First-principles data

Ga dangling bond with two As and one O back-bond near the Al2O3/Ga-terminated GaAs(001) interface, 0.5 Å into the GaAs from interface 2, the lower cation-terminated (001) face of GaAs against Al2O3, total charge 0, reaction: Ga• + HCl → Ga-Cl + H | HSE06 (remark: one path at one site in one model; an end point may not be fully relaxed; may include a change elsewhere in the stack; not checked against measurements) | reaction energy from separated reactants to separated products: 0.92 eV
unsaturated bond on a Si atom bonded to three other Si atoms, close to the interface of HfO2 on Si(001), 0.6 Å into the Si from interface 1, the upper (001) face of Si against HfO2, total charge 0, reaction: Si• + HCl → Si-Cl + H | HSE06 (remark: one path at one site in one model; the bonds that change differ from those named; not checked against measurements) | reaction energy from separated reactants to separated products: 1.51 eV
a Si dangling bond (backed by two Si and one O) near the interface of La-doped HfO2/SiO2 on Si(001), 0.5 Å into the Si from interface 1, the upper (001) face of Si against SiO2, total charge 0, reaction: Si• + H2 → Si-H + H | HSE06 (remark: one path at one site in one model; may include a change elsewhere in the stack; this method missed its lab check) | reaction energy from separated reactants to separated products: 0.89 eV
As dangling bond (backed by one Al, one Ga and one In) near the interface of Al2O3 on As-terminated In0.5Ga0.5As(001), 1.1 Å into the In0.5Ga0.5As from interface 1, the upper As-terminated (001) face of In0.5Ga0.5As against Al2O3, total charge 0, reaction: As• + H2 → As-H + H | r2SCAN+rVV10 (remark: one path at one site in one model; not checked against measurements) | reaction energy from separated reactants to separated products: 1.79 eV